Calculated properties

r2SCAN predicts that NiCu3 (Fm-3m) has a nearest neighbours (Cu–Cu) of 2.44 Å and a nearest neighbours (Ni–Cu) of 2.44 Å.
r2SCAN predicts that Cu6AlSi (#25) has a wavelength (dip in reflectance) of 520 nm and a reflectance (dip in reflectance) of 32 %.
HSE06 gives Ba4P2O (#139) a theoretical least direct gap of 1.28 eV and a theoretical band gap with spin-orbit coupling of 1.26 eV.
GW (G₀W₀@r2SCAN) predicts that Rh2O3(III)-type In2O3 has a theoretical band gap of 2.9 eV. Measurements on In2O3 (Ia-3) find a band gap of 2.6 eV (298 K, indirect).
r2SCAN predicts that Co2AgZn9 (#123) has a volume of 13 Å³ per atom.
r2SCAN+rVV10 gives C7H4BClF3KO (#14) an electron mass within layers of 13 m_e, an electron density of states mass of 11 m_e, an effective density of conduction states at 300 K of 9e+20 per cm³, a distance to the next conduction band of 0.00 eV, a hole density of states mass of 32 m_e and an effective density of valence states at 300 K of 4.5e+21 per cm³.
r2SCAN+rVV10 gives Rb3BrCl2 (Immm) an electrons per atom (filled shells, Rb 4p) of 6.0, a band centre from the valence band top (filled shells, Rb 4p) of -8.51 eV, an electrons per atom (filled shells, Br 4p) of 5.8, a band centre from the valence band top (filled shells, Br 4p) of -0.27 eV, an electrons per atom (filled shells, Cl 3p) of 5.8 and a band centre from the valence band top (filled shells, Cl 3p) of -0.62 eV.
r2SCAN gives SrAu2Zn5 (Immm) an interband ε2 (3 eV) of 5.2 and an interband ε2 (5 eV) of 5.0.
r2SCAN predicts that YMg2In (#123) has an absorption of a small sphere in water (400 to 700 nm) of 19 μm²/μm³ and an absorption of a small sphere in water (700 to 1350 nm) of 6.9 μm²/μm³.
r2SCAN gives PtAg5 (#123) (remark: metallic, and in good metals electrons carry most of the heat) an electronic thermal conductivity by Wiedemann Franz at 300 K of 250 W/(m K), a bulk over shear modulus of 3.46, a longitudinal sound speed of 3.75 km/s, a transverse sound speed of 1.71 km/s, a mean sound speed of 1.93 km/s, a Debye temperature of 224 K and a minimum lattice thermal conductivity of 0.61 W/(m K).
r2SCAN predicts that Sc3CrAl3Ge2 (#189) has a mean Bader basin volume (Sc) of 11.8 Å³, a mean Bader basin volume (Cr) of 21.9 Å³, a mean Bader basin volume (Al) of 14.1 Å³ and a mean Bader basin volume (Ge) of 29.5 Å³.
r2SCAN+U gives FeIn3Ti2O10 (#4) a largest spin moment within a sphere of 3.92 μB and a best other order less best altermagnet of -1.2 meV per magnetic atom.